Calculations on substitutional As on Si site 1 (1 Ge and 3 Si neighbors) in layer 4 of the a-Ti0.33(Si,Ge)0.67/Si0.5Ge0.5 interface (sample 4) with a tunnelling model on r2SCAN (VASP, relaxed) yield a log10 of the specific contact resistivity in Ω·cm² of -9.49.

With a tunnelling model on r2SCAN (VASP, relaxed), we obtain for the C_Ge defect with 5 Ti, 1 Ge and 3 Si neighbours in amorphous Ti0.50(Si,Ge)0.50 at its contact with the Si0.5Ge0.5 substrate (site 17, wide sample 3) a log10 of the specific contact resistivity in Ω·cm² of -9.01.

With r2SCAN (VASP, relaxed), we obtain for B for Ge in plane 2 (site 7, with 1 Ti, 2 Ge and 1 Si as neighbours) at a contact of amorphous Ti0.50(Si,Ge)0.50 on Si0.5Ge0.5, wide sample 9 an impurity segregation energy from the bulk of 0.74 eV, a change in electron Schottky barrier height of 0.0656 eV and a volume increase due to the dopant of -7.95 Å^3.

Calculations on a Σ13(510) grain boundary in Mo, second form, with S in hole 1 with PET-MAD (a learned potential) yield a segregation energy per point defect of -3.09 eV, a grain-boundary energy γGB of 1.06 J/m^2 and an excess volume ΔV/A of 0.334 Å.

Calculations on As hopping along Ge(for Si³⁺)-O-Si³⁺ at a Si(111)/SiO2 interface, model A (across 15: Si-O-Si 138°) at +0.4% strain with PET-MAD (a learned potential) yield a formation energy (reference: atom in c-Si) of 3.14 eV and a final-state energy relative to the initial state of the hop of 0.593 eV.

With LDA (SIESTA, on a learned potential's structure, single-ζ), we obtain for a Σ3(111) grain boundary in Ir with O in hole 2 a specific GB resistivity γ of 0.6189 fΩ m².

With HSE06 with spin–orbit coupling, we obtain for substitutional C on Si site 3 (2 Y and 3 Si neighbors) in layer 1 of the a-Y0.33Si0.67/Si interface (sample 2) an impurity segregation energy from the bulk of -0.238 eV and a change in electron Schottky barrier height of -0.206 eV.

With CCSD(T) at the basis limit, we obtain for H3Si-SnH3 bond activation by insertion of SiH(OH) a ΔE‡_ins of 17.69 kJ mol⁻¹, a reaction energy ΔE of -167.65 kJ mol⁻¹ and a singlet-triplet energy difference of the attacking reactant of 169.08 kJ mol⁻¹.

With a tunnelling model on HSE06 with spin–orbit coupling, we obtain for substitutional Sb on Si site 2 (2 Ge and 2 Si neighbors) in layer 1 of the a-Ti0.50(Si,Ge)0.50/Si0.5Ge0.5 interface (sample 11) a log10 of the specific contact resistivity in Ω·cm² of -9.19.

Calculations on a-Ti0.50Si0.50/Si (contact sample 3, dopant: As_Si, plane 5, site 1, NN: 4 Si) with a tunnelling model on r2SCAN (VASP, relaxed) yield a log10 of the specific contact resistivity in Ω·cm² of -9.55.

With r2SCAN (VASP, relaxed), we obtain for substitutional Ga on Si site 2 (2 Ti and 3 Si neighbors) in layer 1 of the a-Ti0.50Si0.50/Si interface (sample 6) an impurity segregation energy from the bulk of -1.01 eV, a change in electron Schottky barrier height of 0.0511 eV and a volume increase due to the dopant of 1.28 Å^3.

With HSE06, we obtain for P hopping along Si³⁺-O-Si⁴⁺ at a Si(110)/SiO2 interface, model C (across 5: Si-O-Si 132°) a formation energy (reference: atom in c-Si) of 2.40 eV, a final-state energy relative to the initial state of the hop of 0.223 eV and a migration energy barrier of 1.73 eV.

Calculations on a (10-13) grain boundary in Ru with interstitial C at site 1 and substitutional C at the tight site with PET-MAD (a learned potential) yield a segregation energy per point defect of 0.0544 eV, a grain-boundary energy γGB of 0.701 J/m^2 and an excess volume ΔV/A of 0.811 Å.

With BEEF-vdW (Quantum ESPRESSO), we obtain for the O-covered Ni–Co–Ni(111) surface a ΔE_ads(O, θ = 1/4 ML) of -2.02 eV, an incremental adsorption energy of O from 1/4 to 1/2 ML coverage of -1.04 eV, an adsorption energy E_ads of the O added between 1/2 and 1 ML of 0.529 eV, a ΔWF at 1/4 ML coverage of 0.97 eV and an out-of-plane O vibration frequency at 1/4 monolayer of 482 1/cm.

Calculations on Ca (q = +2) diffusing via the O-Si⁴⁺-O path in amorphous SiO2 (model A, site 40, Si-O-Si bond angles of 128° and 128°) with HSE06 (CP2K, on relaxed structures, mesh: 1) yield a formation energy E_f with respect to the atom in crystalline silicon and a host of the same charge of -13.9 eV and a final-state energy relative to the initial state of the hop of -0.048 eV.

With PET-MAD (a learned potential), we obtain for O/Ir(111) (30 L O2 at 400 K) a differential adsorption energy ΔE_diff of the last O adatoms of -2.13 eV and a mean Ead of atomic oxygen of -2.44 eV.

Calculations on C in a void of the film (site 1, with 2 Ti and 2 Si as neighbours) at a contact of amorphous Ti0.33Si0.67 on Si, sample 1 with PET-MAD (a learned potential, unrelaxed) yield an impurity segregation energy from the bulk of 0.0556 eV.

With r2SCAN (our DFT code, on a learned potential's structure, lead ang: 28), we obtain for a (10-12) grain boundary in Ru with S for its roomy atom a specific GB resistivity γ of 0.715 fΩ m².

With HSE06 with spin–orbit coupling, we obtain for substitutional Se on Si site 1 (1 Ge and 3 Si neighbors) in layer 4 of the a-Ti0.33(Si,Ge)0.67/Si0.5Ge0.5 interface (sample 4) an impurity segregation energy from the bulk of -0.389 eV and a change in electron Schottky barrier height of -0.523 eV.

With r2SCAN (VASP, on a learned potential's structure, coarse mesh), we obtain for a Σ = 5 (210) boundary in rhodium containing carbon in interstitial void 1 a segregation energy per point defect of -0.327 eV and a grain-boundary energy γGB of 1.10 J/m^2.

Calculations on Ge diffusing along the O-Si(IV)-O linkage in vitreous SiO2 (model A, around site 79, Si-O-Si bridging angles 137° and 138°) with PET-MAD (a learned potential) yield a final-state energy relative to the initial state of the hop of 0.137 eV and a migration energy barrier of 1.01 eV.

With HSE06 (VASP, on a learned potential's structure), we obtain for C diffusing along the O-Si(IV)-O linkage in vitreous SiO2 (model A, around site 79, Si-O-Si bridging angles 137° and 138°) a final-state energy relative to the initial state of the hop of -0.319 eV and a migration energy barrier of 2.04 eV.

With PET-MAD (a learned potential), we obtain for Li migration along O–Si⁴⁺–O at the Si(001)/SiO2 interface (model A, site 12, Si–O–Si angles 136° and 139°) a final-state energy relative to the initial state of the hop of -3.80 eV and a migration energy barrier of 0 eV.

With r2SCAN (our DFT code, relaxing), we obtain for a Σ9(114) grain boundary in Cu, second form an excess volume ΔV/A of 0.262 Å and a specific GB resistivity γ of 0.1028 fΩ m².

Calculations on the indium interstitial at site 3 (3 Ti and 8 Si neighbours) in an amorphous Ti0.50Si0.50 contact layer on silicon (sample 25) with r2SCAN (VASP, relaxed, spin orbit: False) yield an impurity segregation energy from the bulk of -1.67 eV, a change in electron Schottky barrier height of 0.159 eV and a volume increase due to the dopant of 8.90 Å^3.

With r2SCAN (our DFT code, on a learned potential's structure), we obtain for a Σ13(320) grain boundary in Cu with S in hole 1 and O for its roomy atom, in a 2-fold cell a specific GB resistivity γ of 0.682 fΩ m².

Calculations on a Σ13(510) grain boundary in Cu, second form, with C for its tight atom with PET-MAD (a learned potential) yield a segregation energy per point defect of -0.778 eV, a grain-boundary energy γGB of 0.655 J/m^2 and an excess volume ΔV/A of 0.372 Å.

Calculations on O/Pd(111) at -4% strain with HSE06 (VASP) yield a ΔE_ads(O, θ = 1/4 ML) of -0.636 eV, an incremental adsorption energy of O from 1/4 to 1/2 ML coverage of -0.254 eV, an adsorption energy E_ads of the O added between 1/2 and 1 ML of 1.92 eV and a ΔWF at 1/4 ML coverage of 0.56 eV.

Calculations on one oxygen atom moving along the Ge-CH2-Si⁴⁺ linkage (one Si⁴⁺ replaced by Ge, the bridging O by CH2) in an amorphous SiO2 network (model B, across 1, 114° Si-O-Si angle) strained by -2.1% with PET-MAD (a learned potential) yield a final-state energy relative to the initial state of the hop of -0.595 eV and a migration energy barrier of 2.36 eV.

With BEEF-vdW (VASP), we obtain for O2 on Rh_ML/Ir(111) (θO = 3/8 ML, O adjacent to the pair) an O2 dissociation barrier of 0.28 eV, a dissociative chemisorption energy ΔE_diss of O2 of -1.89 eV and a work function prior to adsorption of O2 of 6.35 eV.

Calculations on a (20-21) grain boundary in Ru with O in hole 1 and S in hole 3 with PET-MAD (a learned potential) yield a segregation energy per point defect of -0.686 eV, a grain-boundary energy γGB of -0.0936 J/m^2 and an excess volume ΔV/A of 0.988 Å.

Calculations on B migration along Si³⁺–O–Ga (Ga substituting for Si⁴⁺) at a rough Si(001)/SiO2 interface under +0.4% strain (crossing 28, Si–O–Si angle 163°) with PET-MAD (a learned potential) yield a final-state energy relative to the initial state of the hop of 0.0961 eV and a migration energy barrier of 1.27 eV.